DFT results

r2SCAN ΔSCF run on TiN(001)/m-HfO2(010)/TiN(001) stack with 3.7 extra O atoms per nm², O atom (bonded to 1 Al at 1.84 Å and 2 Hf at 2.02 to 2.15 Å; bonded to the added Al; 4.1 Å into the monoclinic HfO2(010) from the electrode's outer plane) at Al on Hf's site (3.3 Å into the monoclinic HfO2(010) from the electrode's outer plane) in a stack (remark: atoms' shifts narrowly missed their lab check; one small model of the interface) finished: O 1s core-level shift relative to the same atom in the defect-free structure = -0.05 eV
HSE06 on r2SCAN geometries run on amorphous Ga-Zn mixed oxide with a molar Ga-to-Zn ratio of 5:1, O atom (bonded to 3 Ga at 1.81 to 2.01 Å), pristine, quenched model 1 (remark: such values missed their lab check; a learned potential made the glass) finished: C_Q (e²qQ/h) of ¹⁷O = 5.93 MHz
r²SCAN run on a-InGaZnO (In:Ga:Zn = 2:1:1), O atom (bonded to 1 In, 1 Ga and 2 Zn; 2.84 Å from the defect) at interstitial H (charge -1; as H on metal; nearest metals Zn at 1.6 Å, In at 2.1 Å, Ga at 2.7 Å, Zn at 2.8 Å and In at 3.2 Å) (remark: such values missed their lab check; a learned potential made the glass; usually not the lowest form at this charge) finished: C_Q (e²qQ/h) of ¹⁷O = 3.17 MHz, EFG tensor asymmetry = 0.62
r2SCAN+rVV10 run on bare Cu(110) surface, etch step SF6(g) → 2 F (each on 2 Cu) + SF4 (on 1 Cu), where the SF4 is held only through its F, with no bond from its S to the surface (SF6 breaking its S-F bond), A = 1.08 nm² per surface cell (remark: not checked against measurements) finished: activation energy from the adsorbed state = 0.15 eV, ETS − E_separated reactants = -0.13 eV, energy barrier for the back reaction = 3.05 eV, effective activation energy Ea,eff (largest uphill climb from any state to a later one) = 0.15 eV
r2SCAN+rVV10 run on Ag_4 on Ru(0001)-(2×2)-O (0.25 ML, hcp sites), no chemical reaction with the support (remark: this method missed its lab check; the slab's magnetism may be an artefact) finished: energy of the heaped or upright form less the flat-lying form = 0.28 eV
PBE0-D3(BJ) run on gaseous SnMe3(hfac), hfac: hexafluoroacetylacetonato finished: dipole moment = 3.20 D, E_HOMO = -7.63 eV, computed E_LUMO − E_HOMO = 5.23 eV, ZPVE = 459.9 kJ/mol, standard absolute molar entropy, 298 K = 640 J/(mol K), calculated harmonic wavenumber of the strongest IR absorption band = 1287 1/cm
RPBE on rescaled r2SCAN geometries run on Mo (Im-3m), free-standing 0.63 nm thick (100) film, 4 atomic layers, with 10.1 Cl atoms/nm² adsorbed in an ordered layer on the top face (remark: this method missed its lab check on elements' work functions) finished: WF (avg. of top and bottom faces) = 4.20 eV
ωB97M-V//ωB97X-D3(BJ) run on gas-phase dissociation InMe(NHMe) → InMe + NHMe (remark: not checked against measurements) finished: energy required to break the bond at T = 0 K = 1.30 eV